Calculations on Sc$_4$AsSe$_3$ (Cmmm) with SevenNet-l3i5 (machine-learned potential) yield a softest optical mode frequency at q = 0 (negative if unstable) of 73.68 cm^-1. With HSE06, we obtain for ScCrO$_4$ (I4$_1$/amd) (no spin) a computed energy gap of 0.00 eV. Calculations on TaS$_3$ (tantalum trisulfide) (P2$_1$/m) with rVV10 yield a heat of formation of -0.91 eV atom⁻¹. With HSE06+D3, we obtain for C$_6$H$_6$AlIO$_2$ (P$\bar{1}$) (remark: doubtful) a reciprocal of the direction-averaged inverse hole effective mass of 3.846 m0. With HSE06, we obtain for ordered PbSi$_{0.25}$Ge$_{0.75}$ (Pmm2) (remark: doubtful: it includes the strain energy of another functional's geometry) a heat of formation of 0.27 eV atom⁻¹. With WC, we obtain for MgZn$_2$Se$_3$ (P$\bar{3}$m1) a density of states within about 0.4 eV of the Fermi energy of 0.282 states/eV per atom. Calculations on MgHg$_7$S$_4$Se$_4$ (P3m1) with PET-OMat-S (machine-learned potential) yield a heat of formation of -0.30 eV atom⁻¹. With LDA, we obtain for IrCoNiSi6 (Imm2) (remark: doubtful: it includes the strain energy of another functional's geometry) a heat of formation of -0.55 eV atom⁻¹. Calculations on TaCoAg (Cmcm) (-1.6% uniaxial strain along [010]) with r2SCAN yield a distance from Ag to its farthest first-shell neighbor of 3.217 angstrom and an average lateral strain of 0.390 %. With optPBE-vdW, we obtain for Ru$_2$NiAl (Fm$\bar{3}$m) (-0.5% biaxial strain in the (001) plane) a density of states within about 0.2 eV of the Fermi energy of 1.189 states/eV per atom, a mean Fermi velocity ⟨v$_F$⟩ of 2.629 10⁵ m/s, an E(ε) − E(0) of 0.433 meV/atom and an average of the two in-plane principal stresses (tension taken as positive) of -0.986 GPa. With PBEsol, we obtain for BaAu$_2$Al$_2$ (P4/nmm) (at 0.5 GPa) a reflectivity at 589 nm of 65.94 %, a 589 nm refractive index of 1.938, an imaginary refractive index (589 nm) of 3.759, a 193 nm refractive index of 0.948 and an imaginary refractive index (193 nm) of 1.846. Calculations on Na₃AuTe₂ (I4₁32) with MACE-MPA-0 (machine-learned potential) yield an atomic volume of 31.1 A^3/atom. With r2SCAN, we obtain for La4PtSe3 (Cmmm) (-0.5% uniaxial strain along [010]) an atomic volume of 28.6 A^3/atom. With PBEsol, we obtain for HfTi$_2$Zn$_2$Al$_2$ (P2/m) a density of states within about 0.4 eV of the Fermi energy of 0.731 states/eV per atom. With PBEsol, we obtain for Hf2Cu2AlSiAs2 (P-4m2) a softest optical mode frequency at q = 0 (negative if unstable) of 79.75 cm^-1. With r2SCAN, we obtain for MnCo4Ga3 (P4/mmm) (remark: doubtful: it includes the strain energy of another functional's geometry) a heat of formation of -0.20 eV atom⁻¹.